Relaxed structures from a DFT study of these cases:
- dimethylbis(methylcyclopentadienyl)hafnium adsorbed on a full inhibitor layer of (dimethylamino)trimethylsilane (bound by SiMe3(NMe2) → SiC5H14N* + ½ H2; 1.9 per nm²) on bare Ru(0001)
- the reaction [C5H14NSi]* + Hf(MeCp)2Me2 → Me* + [C5H14NSi]Hf(MeCp)2Me* (Hf(MeCp)2Me2 = dimethylbis(methylcyclopentadienyl)hafnium) at a full inhibitor layer of (dimethylamino)trimethylsilane (bound by SiMe3(NMe2) → SiC5H14N* + ½ H2; 1.9 per nm²) on bare Ru(0001)
- the reaction Hf(MeCp)2Me2 → C14H19Hf* + H* (by C-H scission; Hf(MeCp)2Me2 = dimethylbis(methylcyclopentadienyl)hafnium) at a full inhibitor layer of (dimethylamino)trimethylsilane (bound by SiMe3(NMe2) → SiC5H14N* + ½ H2; 1.9 per nm²) on bare Ru(0001)
- dimethylbis(methylcyclopentadienyl)hafnium adsorbed on a full inhibitor layer of (dimethylamino)trimethylsilane (bound by SiMe3(NMe2) → SiC5H14N* + ½ H2; 1.9 per nm²), less one molecule per cell, on bare Ru(0001)
- the reaction Hf(MeCp)2Me2 → C14H19Hf* + H* (by C-H scission; Hf(MeCp)2Me2 = dimethylbis(methylcyclopentadienyl)hafnium) at a full inhibitor layer of (dimethylamino)trimethylsilane (bound by SiMe3(NMe2) → SiC5H14N* + ½ H2; 1.9 per nm²), less one molecule per cell, on bare Ru(0001)
- the reaction [C5H14NSi]* + Hf(MeCp)2Me2 → Me* + [C5H14NSi]Hf(MeCp)2Me* (Hf(MeCp)2Me2 = dimethylbis(methylcyclopentadienyl)hafnium) at a full inhibitor layer of (dimethylamino)trimethylsilane (bound by SiMe3(NMe2) → SiC5H14N* + ½ H2; 1.9 per nm²), less one molecule per cell, on bare Ru(0001)

They can include metastable forms and reference structures, such as a clean host or a free molecule. Learned potentials proposed many of the starting structures, and made any amorphous part.

A slab (C24H48HfN2Ru100Si2), relaxed in r2SCAN+rVV10 with the first 50 atoms held:
177
Lattice="13.485 0 0 -6.7425 11.6784 0 0 0 27.5" pbc="T T F"
Ru 0 1.557 6
Ru 2.697 1.557 6
Ru 5.394 1.557 6
Ru 8.091 1.557 6
Ru 10.788 1.557 6
Ru -1.349 3.893 6
Ru 1.348 3.893 6
Ru 4.045 3.893 6
Ru 6.742 3.893 6
Ru 9.439 3.893 6
Ru -2.697 6.229 6
Ru 0 6.229 6
Ru 2.697 6.229 6
Ru 5.394 6.229 6
Ru 8.091 6.229 6
Ru -4.046 8.564 6
Ru -1.349 8.564 6
Ru 1.348 8.564 6
Ru 4.045 8.564 6
Ru 6.742 8.564 6
Ru -5.394 10.9 6
Ru -2.697 10.9 6
Ru 0 10.9 6
Ru 2.697 10.9 6
Ru 5.394 10.9 6
Ru 1.348 0.779 8.126
Ru 4.045 0.779 8.126
Ru 6.742 0.779 8.126
Ru 9.439 0.779 8.126
Ru 12.136 0.779 8.126
Ru 0 3.114 8.126
Ru 2.697 3.114 8.126
Ru 5.394 3.114 8.126
Ru 8.091 3.114 8.126
Ru 10.788 3.114 8.126
Ru -1.349 5.45 8.126
Ru 1.348 5.45 8.126
Ru 4.045 5.45 8.126
Ru 6.742 5.45 8.126
Ru 9.439 5.45 8.126
Ru -2.697 7.786 8.126
Ru 0 7.786 8.126
Ru 2.697 7.786 8.126
Ru 5.394 7.786 8.126
Ru 8.091 7.786 8.126
Ru -4.046 10.121 8.126
Ru -1.349 10.121 8.126
Ru 1.348 10.121 8.126
Ru 4.045 10.121 8.126
Ru 6.742 10.121 8.126
Ru 5.399 1.563 10.249
Ru 8.095 1.566 10.227
Ru 1.341 3.886 10.234
Ru 6.749 3.892 10.244
Ru -0.001 6.22 10.245
Ru 5.379 6.214 10.223
Ru 8.1 6.208 10.232
Ru -4.039 8.572 10.249
Ru -1.35 8.565 10.242
Ru 4.027 8.575 10.24
Ru 6.731 8.568 10.234
Ru -5.378 10.897 10.206
Ru -2.692 10.895 10.242
Ru 0.018 1.55 10.267
Ru 2.682 1.543 10.266
Ru 10.779 1.562 10.253
Ru -1.342 3.883 10.259
Ru 4.055 3.9 10.254
Ru 9.427 3.898 10.251
Ru -2.699 6.225 10.252
Ru 2.694 6.23 10.258
Ru 1.339 8.57 10.271
Ru 0.005 10.884 10.291
Ru 2.683 10.897 10.276
Ru 5.395 10.9 10.251
Ru 4.058 0.81 12.289
Ru 6.763 0.807 12.295
Ru 9.485 0.78 12.287
Ru 12.085 0.788 12.304
Ru 2.728 3.1 12.28
Ru 5.335 3.126 12.303
Ru 10.776 3.109 12.291
Ru 4.02 5.429 12.284
Ru 9.473 5.431 12.323
Ru -1.382 5.455 12.274
Ru 1.361 5.453 12.279
Ru -2.718 7.79 12.286
Ru -0.034 7.753 12.297
Ru 2.699 7.773 12.294
Ru 5.359 7.773 12.285
Ru 8.105 7.76 12.274
Ru 4.065 10.144 12.283
Ru 6.725 10.117 12.306
Ru 0.005 3.156 12.391
Ru 6.75 5.531 12.406
Ru -4.015 10.089 12.358
Ru -1.384 10.129 12.373
Ru 1.37 10.083 12.422
Ru 1.352 0.789 12.508
Ru 8.077 3.12 12.454
C -5.32 10.803 13.748
C 6.657 6.926 14.039
H 7.093 10.28 14.037
H 5.712 7.601 14.134
H 6.971 1.106 14.169
C 7.686 2.007 14.234
H 7.521 7.649 14.177
H -0.274 7.035 14.378
H 2.07 7.681 14.461
C -1.482 10.397 14.513
H 8.626 1.588 14.599
N 0.256 3.337 14.587
H 1.216 5.233 14.551
Si 0.684 1.551 14.653
H 4.917 2.919 14.72
H 2.323 3.838 14.667
Hf 7.244 4.475 14.767
H 4.421 5.546 14.837
H 10.285 5.469 14.831
H 3.403 8.836 14.783
N 1.481 9.713 14.774
H -4.903 10.753 14.761
H -1.439 11.458 14.793
H 11.742 0.789 14.859
H -1.81 3.197 14.913
H -2.455 10.027 14.868
C 1.351 4.222 14.989
H -1.15 4.836 14.996
C 2.374 8.569 15.044
H 2.955 11.217 14.967
H 6.549 6.574 15.098
H 7.188 2.396 15.167
C -0.963 3.788 15.255
C -0.523 7.565 15.317
H -4.238 7.933 15.342
Si -0.207 9.403 15.388
C 12.65 0.768 15.476
H -1.593 7.39 15.474
C 2.071 10.855 15.503
C 5.15 3.553 15.586
C 9.548 5.177 15.57
H 1.348 11.661 15.588
H 2.965 1.848 15.693
H 9.789 2.966 15.698
C 4.749 4.932 15.672
H 6.112 11.397 15.702
C 1.998 1.462 16.014
C 9.291 3.861 16.03
H 1.381 4.345 16.08
H 0.03 7.051 16.11
H 2.353 8.279 16.106
H 2.141 0.427 16.336
H -0.874 3.71 16.349
C 8.705 6.069 16.275
C 8.822 7.557 16.278
H 12.427 1.278 16.419
H 7.863 8.053 16.45
H 2.367 10.556 16.516
H 4.779 0.939 16.942
H 6.489 1.317 16.909
H 1.684 2.033 16.895
C 5.203 3.047 16.93
C 8.263 3.933 16.998
C 4.603 5.247 17.028
C 7.882 5.29 17.126
H -3.994 7.861 17.089
C -0.182 9.756 17.24
C 5.526 1.646 17.318
H 4.343 6.221 17.423
H -0.054 10.808 17.491
H 7.843 3.107 17.55
H -1.145 9.439 17.652
C 4.876 4.091 17.791
H 7.12 5.667 17.789
H 0.593 9.185 17.76
H 5.572 1.536 18.403
H 4.879 4.029 18.872

A slab (C10H28N2Ru100Si2), relaxed in r2SCAN+rVV10 with the first 50 atoms held:
142
Lattice="13.485 0 0 -6.7425 11.6784 0 0 0 25" pbc="T T F"
Ru 0 1.557 6
Ru 2.697 1.557 6
Ru 5.394 1.557 6
Ru 8.091 1.557 6
Ru 10.788 1.557 6
Ru -1.349 3.893 6
Ru 1.348 3.893 6
Ru 4.045 3.893 6
Ru 6.742 3.893 6
Ru 9.439 3.893 6
Ru -2.697 6.229 6
Ru 0 6.229 6
Ru 2.697 6.229 6
Ru 5.394 6.229 6
Ru 8.091 6.229 6
Ru -4.046 8.564 6
Ru -1.349 8.564 6
Ru 1.348 8.564 6
Ru 4.045 8.564 6
Ru 6.742 8.564 6
Ru -5.394 10.9 6
Ru -2.697 10.9 6
Ru 0 10.9 6
Ru 2.697 10.9 6
Ru 5.394 10.9 6
Ru 1.348 0.779 8.126
Ru 4.045 0.779 8.126
Ru 6.742 0.779 8.126
Ru 9.439 0.779 8.126
Ru 12.136 0.779 8.126
Ru 0 3.114 8.126
Ru 2.697 3.114 8.126
Ru 5.394 3.114 8.126
Ru 8.091 3.114 8.126
Ru 10.788 3.114 8.126
Ru -1.349 5.45 8.126
Ru 1.348 5.45 8.126
Ru 4.045 5.45 8.126
Ru 6.742 5.45 8.126
Ru 9.439 5.45 8.126
Ru -2.697 7.786 8.126
Ru 0 7.786 8.126
Ru 2.697 7.786 8.126
Ru 5.394 7.786 8.126
Ru 8.091 7.786 8.126
Ru -4.046 10.121 8.126
Ru -1.349 10.121 8.126
Ru 1.348 10.121 8.126
Ru 4.045 10.121 8.126
Ru 6.742 10.121 8.126
Ru 5.4 1.566 10.247
Ru 1.352 3.886 10.243
Ru 6.743 3.897 10.248
Ru 9.437 3.893 10.249
Ru 8.087 6.222 10.248
Ru -4.047 8.57 10.239
Ru -1.347 8.561 10.229
Ru 4.039 8.564 10.24
Ru -5.379 10.9 10.209
Ru -2.691 10.889 10.242
Ru 0.014 1.549 10.269
Ru 2.679 1.553 10.277
Ru 8.087 1.562 10.251
Ru 10.785 1.562 10.264
Ru -1.343 3.894 10.258
Ru 4.047 3.897 10.251
Ru -2.699 6.229 10.251
Ru -0.002 6.226 10.254
Ru 2.696 6.236 10.26
Ru 5.39 6.223 10.255
Ru 1.346 8.573 10.265
Ru 6.736 8.561 10.255
Ru 0.005 10.887 10.256
Ru 2.692 10.893 10.258
Ru 5.395 10.904 10.262
Ru 4.058 0.803 12.293
Ru 6.737 0.822 12.273
Ru 9.461 0.801 12.294
Ru 12.08 0.789 12.314
Ru 2.736 3.115 12.298
Ru 5.39 3.117 12.305
Ru 8.09 3.126 12.303
Ru 10.759 3.126 12.296
Ru -1.386 5.477 12.282
Ru 1.362 5.471 12.292
Ru 4.056 5.455 12.3
Ru 6.738 5.451 12.305
Ru 9.445 5.467 12.302
Ru 8.088 7.734 12.292
Ru -2.726 7.79 12.29
Ru -0.014 7.776 12.307
Ru 2.719 7.771 12.294
Ru 5.384 7.771 12.299
Ru -1.383 10.148 12.34
Ru 4.067 10.118 12.288
Ru 6.719 10.091 12.324
Ru -0.006 3.163 12.389
Ru -4.023 10.078 12.355
Ru 1.362 10.143 12.398
Ru 1.339 0.8 12.504
C -5.327 10.81 13.744
H 7.111 10.272 14.056
C -1.575 10.643 14.417
H 0.16 7.46 14.478
H 5.155 0.044 14.644
H 9.354 0.377 14.592
Si 0.663 1.61 14.639
N 0.104 3.369 14.582
H 0.901 5.334 14.561
H 2.117 4.035 14.716
N 1.411 10.305 14.679
H -4.89 10.774 14.749
H 7.613 0.684 14.814
H -2.517 10.232 14.807
H 11.797 0.639 14.871
H 11.514 3.062 14.886
H -1.449 4.752 14.927
H 2.378 8.426 14.9
H 3.463 9.825 14.86
C 1.112 4.342 15.011
C 8.435 0.017 15.089
C -1.172 3.729 15.214
C 2.494 9.462 15.227
Si -0.215 9.818 15.344
H -1.34 7.623 15.395
C -0.299 7.954 15.356
C 12.698 0.735 15.491
H 2.95 2.082 15.61
H 6.255 11.4 15.769
C 2.028 1.61 15.954
H 1.091 4.475 16.101
H 8.604 0.083 16.171
H 2.274 0.582 16.229
H 0.229 7.547 16.225
H -1.088 3.683 16.309
H 2.508 9.501 16.326
H 12.415 1.264 16.407
H 1.691 2.118 16.864
C -0.257 10.353 17.147
H -0.335 11.436 17.259
H -1.151 9.917 17.603
H 0.602 10.008 17.729

A slab (C24H48HfN2Ru100Si2), relaxed in r2SCAN+rVV10 with the first 50 atoms held:
177
Lattice="13.485 0 0 -6.7425 11.6784 0 0 0 27.5" pbc="T T F"
Ru 0 1.557 6
Ru 2.697 1.557 6
Ru 5.394 1.557 6
Ru 8.091 1.557 6
Ru 10.788 1.557 6
Ru -1.349 3.893 6
Ru 1.348 3.893 6
Ru 4.045 3.893 6
Ru 6.742 3.893 6
Ru 9.439 3.893 6
Ru -2.697 6.229 6
Ru 0 6.229 6
Ru 2.697 6.229 6
Ru 5.394 6.229 6
Ru 8.091 6.229 6
Ru -4.046 8.564 6
Ru -1.349 8.564 6
Ru 1.348 8.564 6
Ru 4.045 8.564 6
Ru 6.742 8.564 6
Ru -5.394 10.9 6
Ru -2.697 10.9 6
Ru 0 10.9 6
Ru 2.697 10.9 6
Ru 5.394 10.9 6
Ru 1.348 0.779 8.126
Ru 4.045 0.779 8.126
Ru 6.742 0.779 8.126
Ru 9.439 0.779 8.126
Ru 12.136 0.779 8.126
Ru 0 3.114 8.126
Ru 2.697 3.114 8.126
Ru 5.394 3.114 8.126
Ru 8.091 3.114 8.126
Ru 10.788 3.114 8.126
Ru -1.349 5.45 8.126
Ru 1.348 5.45 8.126
Ru 4.045 5.45 8.126
Ru 6.742 5.45 8.126
Ru 9.439 5.45 8.126
Ru -2.697 7.786 8.126
Ru 0 7.786 8.126
Ru 2.697 7.786 8.126
Ru 5.394 7.786 8.126
Ru 8.091 7.786 8.126
Ru -4.046 10.121 8.126
Ru -1.349 10.121 8.126
Ru 1.348 10.121 8.126
Ru 4.045 10.121 8.126
Ru 6.742 10.121 8.126
Ru 0.006 1.568 10.245
Ru 2.69 1.568 10.238
Ru 5.397 1.556 10.226
Ru 8.086 1.556 10.249
Ru 10.788 1.556 10.245
Ru -1.335 3.893 10.248
Ru 6.742 3.91 10.226
Ru 0.002 6.223 10.243
Ru 2.695 6.229 10.245
Ru 5.406 6.232 10.233
Ru 8.079 6.227 10.247
Ru -4.052 8.556 10.231
Ru 4.038 8.562 10.231
Ru 5.396 10.895 10.241
Ru 1.342 3.884 10.25
Ru 4.045 3.895 10.252
Ru 9.443 3.89 10.253
Ru -2.691 6.221 10.266
Ru 6.738 8.549 10.263
Ru -1.342 8.566 10.264
Ru 1.34 8.578 10.263
Ru -5.39 10.911 10.256
Ru -2.687 10.897 10.262
Ru 0.01 10.893 10.28
Ru 2.691 10.896 10.255
Ru 1.343 0.755 12.339
Ru 4.056 0.809 12.297
Ru 6.717 0.821 12.309
Ru 9.461 0.793 12.282
Ru 12.115 0.751 12.261
Ru 2.68 3.139 12.284
Ru 5.404 3.118 12.316
Ru 8.103 3.125 12.284
Ru 10.775 3.111 12.272
Ru 4.036 5.433 12.293
Ru 6.744 5.438 12.34
Ru 9.455 5.411 12.313
Ru -1.332 5.458 12.282
Ru 1.359 5.457 12.284
Ru 0.015 7.748 12.3
Ru 2.625 7.731 12.289
Ru -2.68 7.764 12.302
Ru -4.04 10.12 12.269
Ru 6.745 10.132 12.272
Ru 4.065 10.196 12.287
Ru -0.014 3.103 12.407
Ru 5.416 7.763 12.426
Ru 8.134 7.765 12.399
Ru -1.33 10.104 12.381
Ru 1.389 10.14 12.41
H 3.985 8.56 13.147
C 5.331 1.683 14.002
H -3.179 7.825 14.235
C -4.256 8.186 14.197
H 4.395 1.175 14.347
C 1.184 0.346 14.437
H 6.172 1.096 14.417
H 4.341 5.079 14.408
H -4.224 9.273 14.416
H 5.347 2.67 14.507
H 11.135 2.958 14.52
C 5.566 7.783 14.485
C -1.358 10.076 14.544
H 9.52 0.406 14.615
H 8.18 3.268 14.58
H 10.314 4.92 14.616
N -0.23 2.983 14.717
H 2.972 3.316 14.742
H 0.632 7.264 14.735
H -6.439 11.407 14.668
H 11.875 1.37 14.795
H 6.976 9.481 14.773
N 1.673 10.285 14.764
H -4.677 11.481 14.813
H -0.942 4.969 14.859
Hf 7.495 6.459 14.913
H 2.796 8.485 14.924
H -2.102 9.345 14.881
H 3.763 9.964 14.859
H -1.726 11.041 14.905
H 7.805 0.634 15.003
H 0.805 4.805 15.012
C 11.934 2.431 15.066
H 3.11 6.126 15.149
C 6.44 8.648 15.201
C 1.923 11.676 15.185
C 8.355 4.077 15.285
C -0.146 4.344 15.282
C 9.483 4.933 15.316
C 4.123 5.731 15.28
H -4.521 7.852 15.261
C 2.839 9.522 15.254
Si 1.028 1.882 15.431
C 5.129 6.807 15.446
Si 0.148 9.618 15.487
C 2.587 2.861 15.664
C 0.389 7.775 15.678
H 3.368 2.211 16.068
H 11.723 2.544 16.139
H 4.125 5.063 16.144
H -0.532 7.331 16.059
H -2.547 7.225 16.21
H 8.926 0.044 16.251
H 2.417 3.664 16.385
H -0.256 4.33 16.378
C 7.529 4.402 16.382
H 1.185 7.549 16.393
H 2.893 9.553 16.353
C 9.384 5.761 16.475
C 6.601 8.196 16.535
H 6.586 3.936 16.628
C 5.764 7.075 16.687
C -3.056 6.683 17.008
C 8.185 5.416 17.127
H -0.399 0.761 17.174
C 0.458 1.437 17.174
C 0.032 10.307 17.239
H 7.219 8.65 17.298
H -0.167 11.381 17.251
H -2.291 6.12 17.552
H 5.621 6.497 17.589
H 1.283 0.915 17.67
H -3.482 7.414 17.697
H -0.805 9.816 17.744
H 0.209 2.305 17.792
H 0.928 10.12 17.838
H 7.834 5.862 18.045

A slab (C24H48HfN2Ru100Si2), relaxed in r2SCAN+rVV10 with the first 50 atoms held:
177
Lattice="13.485 0 0 -6.7425 11.6784 0 0 0 27.5" pbc="T T F"
Ru 0 1.557 6
Ru 2.697 1.557 6
Ru 5.394 1.557 6
Ru 8.091 1.557 6
Ru 10.788 1.557 6
Ru -1.349 3.893 6
Ru 1.348 3.893 6
Ru 4.045 3.893 6
Ru 6.742 3.893 6
Ru 9.439 3.893 6
Ru -2.697 6.229 6
Ru 0 6.229 6
Ru 2.697 6.229 6
Ru 5.394 6.229 6
Ru 8.091 6.229 6
Ru -4.046 8.564 6
Ru -1.349 8.564 6
Ru 1.348 8.564 6
Ru 4.045 8.564 6
Ru 6.742 8.564 6
Ru -5.394 10.9 6
Ru -2.697 10.9 6
Ru 0 10.9 6
Ru 2.697 10.9 6
Ru 5.394 10.9 6
Ru 1.348 0.779 8.126
Ru 4.045 0.779 8.126
Ru 6.742 0.779 8.126
Ru 9.439 0.779 8.126
Ru 12.136 0.779 8.126
Ru 0 3.114 8.126
Ru 2.697 3.114 8.126
Ru 5.394 3.114 8.126
Ru 8.091 3.114 8.126
Ru 10.788 3.114 8.126
Ru -1.349 5.45 8.126
Ru 1.348 5.45 8.126
Ru 4.045 5.45 8.126
Ru 6.742 5.45 8.126
Ru 9.439 5.45 8.126
Ru -2.697 7.786 8.126
Ru 0 7.786 8.126
Ru 2.697 7.786 8.126
Ru 5.394 7.786 8.126
Ru 8.091 7.786 8.126
Ru -4.046 10.121 8.126
Ru -1.349 10.121 8.126
Ru 1.348 10.121 8.126
Ru 4.045 10.121 8.126
Ru 6.742 10.121 8.126
Ru 0.006 1.551 10.241
Ru 5.397 1.571 10.242
Ru 8.099 1.565 10.237
Ru 10.782 1.56 10.249
Ru -1.354 3.894 10.243
Ru 1.357 3.895 10.247
Ru 6.744 3.894 10.249
Ru 9.435 3.897 10.247
Ru 0 6.229 10.227
Ru -1.342 8.56 10.234
Ru 4.043 8.562 10.241
Ru -5.393 10.917 10.23
Ru 0.01 10.889 10.249
Ru 2.691 1.563 10.262
Ru 4.046 3.892 10.251
Ru -2.699 6.228 10.257
Ru 2.699 6.227 10.256
Ru 5.395 6.23 10.259
Ru 8.091 6.233 10.256
Ru -4.042 8.568 10.257
Ru 1.34 8.566 10.272
Ru 6.739 8.564 10.254
Ru -2.695 10.888 10.261
Ru 2.687 10.892 10.262
Ru 5.393 10.894 10.252
Ru 4.066 0.79 12.299
Ru 6.732 0.808 12.288
Ru 9.469 0.802 12.288
Ru 12.09 0.789 12.281
Ru 0.008 3.075 12.284
Ru 2.704 3.119 12.305
Ru 8.107 3.131 12.302
Ru 10.769 3.118 12.295
Ru 5.383 3.16 12.302
Ru -1.36 5.443 12.334
Ru 1.358 5.443 12.34
Ru 4.05 5.442 12.305
Ru 6.744 5.452 12.308
Ru 9.442 5.459 12.308
Ru 8.103 7.749 12.302
Ru -2.723 7.8 12.294
Ru -0.019 7.754 12.327
Ru 2.742 7.788 12.293
Ru 5.386 7.777 12.306
Ru -4.064 10.109 12.328
Ru 4.057 10.106 12.287
Ru 6.743 10.126 12.326
Ru -1.33 10.169 12.339
Ru 1.34 0.773 12.386
Ru 1.376 10.096 12.404
C -0.012 6.128 13.992
C -1.151 11.574 14.015
H 6.342 0.788 14.128
C -5.472 11.123 14.084
H 7.171 10.341 14.213
H -0.623 2.533 14.279
H -4.534 10.485 14.272
H 4.658 0.372 14.396
H -0.888 5.557 14.393
H 0.921 5.62 14.367
H -0.054 7.128 14.459
H 12.298 0.023 14.745
H 3.216 11.108 14.731
H 8.612 0.58 14.8
N 1.333 10.19 14.774
H -1.601 8.343 15.018
H 2.929 8.837 15.025
H 0.943 2.961 15.085
H 1.336 8.093 15.123
C 2.232 11.293 15.172
C -0.085 2.64 15.252
Si -0.369 10.518 15.328
H 11.265 1.261 15.414
C 1.907 8.976 15.392
H 3.125 1.835 15.561
H 10.322 3.109 15.596
H -3.031 5.704 15.588
C 12.101 0.612 15.654
H -0.642 3.507 15.706
Si 1.213 0.224 15.798
C -1.32 8.997 15.844
N -0.18 1.412 16.049
H 3.586 0.224 16.094
C 2.838 1.011 16.22
H -2.252 9.353 16.299
H 2.33 11.341 16.266
H 0.712 5.413 16.509
H 1.936 9.07 16.489
H 5.087 11.615 16.463
C -2.714 5.786 16.631
H -1.71 6.216 16.631
H -0.782 8.43 16.61
C 10.444 3.218 16.669
H 6.936 0.833 16.768
H -5.029 9.763 16.816
H 6.719 9.955 16.758
C -0.218 11.512 16.925
C -5.837 10.484 16.978
H 2.346 3.369 17.079
H -3.373 6.505 17.122
H 2.888 1.328 17.261
C 10.696 4.456 17.311
H -1.211 11.633 17.367
H 10.126 1.165 17.481
C 0.763 4.886 17.452
C 10.322 2.211 17.653
H 0.403 11.003 17.67
Hf -0.778 2.962 17.798
C 1.612 3.784 17.75
H -5.839 10.761 18.032
C 0.021 5.181 18.608
C 10.718 4.193 18.709
H -0.707 5.97 18.702
H 12.213 0.386 18.853
C 10.489 2.816 18.918
H 0.431 0.755 19.117
C -0.575 1.176 19.15
C 1.407 3.409 19.097
H 2.56 1.599 19.308
H -2.629 4.929 19.486
C 0.38 4.245 19.609
H 10.444 2.314 19.871
C 2.204 2.441 19.901
H -0.786 1.411 20.198
H 3.082 2.947 20.309
H -0.019 4.197 20.613
H 1.626 2.046 20.736

A slab (C24H48HfN2Ru100Si2), relaxed in r2SCAN+rVV10 with the first 50 atoms held:
177
Lattice="13.485 0 0 -6.7425 11.6784 0 0 0 27.5" pbc="T T F"
Ru 0 1.557 6
Ru 2.697 1.557 6
Ru 5.394 1.557 6
Ru 8.091 1.557 6
Ru 10.788 1.557 6
Ru -1.349 3.893 6
Ru 1.348 3.893 6
Ru 4.045 3.893 6
Ru 6.742 3.893 6
Ru 9.439 3.893 6
Ru -2.697 6.229 6
Ru 0 6.229 6
Ru 2.697 6.229 6
Ru 5.394 6.229 6
Ru 8.091 6.229 6
Ru -4.046 8.564 6
Ru -1.349 8.564 6
Ru 1.348 8.564 6
Ru 4.045 8.564 6
Ru 6.742 8.564 6
Ru -5.394 10.9 6
Ru -2.697 10.9 6
Ru 0 10.9 6
Ru 2.697 10.9 6
Ru 5.394 10.9 6
Ru 1.348 0.779 8.126
Ru 4.045 0.779 8.126
Ru 6.742 0.779 8.126
Ru 9.439 0.779 8.126
Ru 12.136 0.779 8.126
Ru 0 3.114 8.126
Ru 2.697 3.114 8.126
Ru 5.394 3.114 8.126
Ru 8.091 3.114 8.126
Ru 10.788 3.114 8.126
Ru -1.349 5.45 8.126
Ru 1.348 5.45 8.126
Ru 4.045 5.45 8.126
Ru 6.742 5.45 8.126
Ru 9.439 5.45 8.126
Ru -2.697 7.786 8.126
Ru 0 7.786 8.126
Ru 2.697 7.786 8.126
Ru 5.394 7.786 8.126
Ru 8.091 7.786 8.126
Ru -4.046 10.121 8.126
Ru -1.349 10.121 8.126
Ru 1.348 10.121 8.126
Ru 4.045 10.121 8.126
Ru 6.742 10.121 8.126
Ru 0.007 1.559 10.245
Ru 5.394 1.572 10.246
Ru 8.102 1.561 10.242
Ru 10.778 1.557 10.248
Ru -1.349 3.896 10.245
Ru 6.741 3.896 10.247
Ru 9.437 3.898 10.25
Ru -0.006 6.233 10.247
Ru 5.401 6.234 10.246
Ru -1.342 8.559 10.229
Ru 4.044 8.559 10.242
Ru -5.395 10.918 10.234
Ru 0.008 10.888 10.249
Ru 2.688 1.557 10.267
Ru 1.344 3.892 10.252
Ru 4.052 3.892 10.256
Ru -2.699 6.227 10.259
Ru 2.695 6.232 10.252
Ru 8.092 6.232 10.257
Ru -4.042 8.566 10.254
Ru 1.342 8.562 10.257
Ru 6.738 8.564 10.258
Ru -2.694 10.888 10.259
Ru 2.686 10.898 10.261
Ru 5.393 10.893 10.251
Ru 4.068 0.781 12.294
Ru 6.733 0.799 12.301
Ru 9.461 0.807 12.295
Ru 12.091 0.794 12.283
Ru -0.036 3.1 12.296
Ru 2.693 3.143 12.327
Ru 5.431 3.135 12.298
Ru 8.098 3.128 12.302
Ru 10.78 3.118 12.3
Ru 1.358 5.443 12.329
Ru 4.031 5.442 12.329
Ru 6.749 5.45 12.307
Ru -1.36 5.454 12.304
Ru 9.443 5.457 12.31
Ru 8.096 7.749 12.3
Ru -2.689 7.776 12.299
Ru -0.03 7.765 12.292
Ru 2.72 7.806 12.287
Ru 5.393 7.786 12.305
Ru -4.07 10.114 12.324
Ru 4.055 10.104 12.285
Ru 6.741 10.121 12.326
Ru -1.331 10.162 12.332
Ru 1.331 0.754 12.384
Ru 1.369 10.076 12.402
C 2.706 4.726 14.044
C -1.135 11.508 14.036
C -5.426 11.091 14.103
H 6.377 0.689 14.177
H 7.223 10.322 14.262
H -4.481 10.449 14.262
H 1.797 5.239 14.445
H 12.278 0.148 14.501
H 4.684 0.281 14.456
H 2.729 3.707 14.477
H 3.59 5.262 14.46
H -0.977 2.652 14.651
N 1.297 9.959 14.742
H 3.259 10.689 14.824
H 0.784 2.727 14.874
H 1.046 7.852 14.873
H -1.257 7.994 14.946
H 2.728 8.411 14.86
H 8.763 0.269 14.954
H 3.214 1.618 14.959
H -1.68 5.09 15.222
C 1.719 8.631 15.235
Si -0.4 10.338 15.277
C 2.282 10.928 15.258
C -0.168 2.54 15.385
H 10.358 2.771 15.425
C 12.177 0.352 15.58
H 11.205 0.805 15.74
C -1.369 8.797 15.68
H -2.433 9.057 15.681
Si 1.343 0.259 15.778
C 2.815 1.391 15.953
H -2.878 6.094 15.996
N -0.203 1.226 16.067
H -0.262 3.399 16.1
H 5.471 11.081 16.112
C -2.06 5.396 16.202
H 1.748 8.613 16.337
H 2.597 2.345 16.431
H 2.356 10.873 16.355
H 3.603 0.906 16.536
C 10.42 3.013 16.482
H -1.277 5.95 16.725
H -1.105 8.424 16.675
H 6.903 0.574 16.822
H -4.466 10 16.922
C -0.253 11.246 16.926
C 10.927 4.237 17
H 7.27 9.933 17.039
C -5.359 10.609 17.096
H 1.645 4.022 17.447
H -1.253 11.345 17.359
H 9.503 1.252 17.482
C 9.945 2.233 17.554
H 0.354 10.697 17.653
Hf -1.045 2.406 17.911
H -5.302 10.999 18.114
H 4.454 11.521 18.157
C 1.138 3.571 18.289
H 1.972 1.505 18.371
C 10.743 4.195 18.402
C 11.934 0.373 18.766
C 1.306 2.25 18.771
C 10.164 2.954 18.753
H 6.068 11.406 18.855
H -0.141 5.236 19.008
C 0.19 4.214 19.114
H -2.486 4.993 19.081
H 9.91 2.622 19.748
H 11.498 0.463 19.768
C 0.468 2.09 19.894
C -0.229 3.3 20.12
H 0.369 1.195 20.487
H -1.862 4.344 21.073
C -1.116 3.58 21.29
H 11.85 2.678 21.617
H -0.519 3.938 22.133
